DFT results

| crystal | symmetry | method | atomic volume [Å³ per atom] |
|---|---|---|---|
| CSi11 | P3m1 | DFT-r2SCAN | 18.5 |
| Sn2CuCo5 | #25 | DFT-PBEsol | 12.6 |